Calculated properties

DFT (r2SCAN) run on Ge2ScZr3 [P-4m2, #115] finished: resistivity times mean free path, ρλ (along c) = 29.41 10⁻¹⁶ Ω m²
DFT (PBEsol) run on CoHf4Si [I422, #97], at the lattice parameters of Ta4CoSi finished: resistivity times mean free path, ρλ (along c) = 10.94 10⁻¹⁶ Ω m²